{"formula": "reaction Ru(dmbd)(CO)3* + O* → Ru(CH3C(CH)C(CH2)CH3)(CO)3* + OH* on Ru(0001) precovered with 5.0 O per nm²", "case": "1.59 nm² cell, dmbd: 2,3-dimethylbutadiene", "xc": "harmonic transition-state theory on r2SCAN+rVV10//rev-vdW-DF2", "remark": "the same calculation in rev-vdW-DF2 missed its lab check on clean surfaces' barriers; may be too fast, as any rise to the separated fragments isn't counted", "log10 of the forward rate constant in s⁻¹ (200 °C, per site at unit coverages)": -1.9, "log10 of the forward rate constant in s⁻¹ (300 °C, per site at unit coverages)": 0.9, "log10 of the forward rate constant in s⁻¹ (400 °C, per site at unit coverages)": 2.8}
{"formula": "MoO2Br2* → MoO2Br* + Br* on Mo(321)", "xc": "harmonic transition-state theory on r2SCAN+rVV10//rev-vdW-DF2", "remark": "the same calculation in rev-vdW-DF2 missed its lab check on barriers; it probably has a faster way to split; only an estimate, as no saddle converged", "log10 of the forward rate constant in s⁻¹ (200 °C)": 11.1, "log10 of the forward rate constant in s⁻¹ (300 °C)": 11.3, "log10 of the forward rate constant in s⁻¹ (400 °C)": 11.5, "log10 of the backward rate constant in s⁻¹ (300 °C, per site at unit coverages)": 6.1, "log10 of the reaction probability per collision from the gas (300 °C)": 0.0}